AlN (hexagonal, P63mc) with 2.78% C occupancy on the Al site (1.3×10²¹ cm⁻³), periodic charge-neutral dopants, lattice of the undoped crystal from r2SCAN, site point group m, no spin-orbit coupling; TASK on r2SCAN geometries (remark: not checked against measurements); theoretical mean energy of the second-lowest majority-spin impurity band in the gap above the valence band edge: 2.99 eV; theoretical onset of the second-lowest majority-spin impurity band in the band gap above the VBM: 2.93 eV; theoretical second-lowest majority-spin in-gap impurity band, top above E_VBM: 3.05 eV; filled fraction of the second-lowest in-gap impurity band (majority spin): 100 %; fraction of the second-lowest majority-spin impurity band in the gap localized on C: 51 %; contribution of the neighbors of C to the second-lowest majority-spin impurity band in the gap: 26 %
diamond (space group Fd-3m) doped with 1.56 at.% substitutional indium on carbon sites (2.8×10²¹ atoms/cm³), regularly spaced neutral dopants, constrained to the pristine r2SCAN cell, no SO coupling; LAK on r2SCAN geometries (remark: not checked against measurements; the valence band edge is ill-defined); theoretical mean energy of the second-lowest majority-spin impurity band in the gap above the valence band edge: 0.77 eV; theoretical onset of the second-lowest majority-spin impurity band in the band gap above the VBM: 0.60 eV; theoretical second-lowest majority-spin in-gap impurity band, top above E_VBM: 1.08 eV; filled fraction of the second-lowest in-gap impurity band (majority spin): 100 %; fraction of the second-lowest majority-spin impurity band in the gap localized on In: 24 %; contribution of the neighbors of In to the second-lowest majority-spin impurity band in the gap: 35 %